First-principles data

rhombohedral Sb (R-3m, no. 166), Ni_Sb center, 1/32 substitution / r2SCAN / lattice constant a 4.274 Å / lattice constant c 11.58 Å / mean distance from the doped site to its 6 nearest neighbours 2.779 Å / change in volume per atom -3.293 %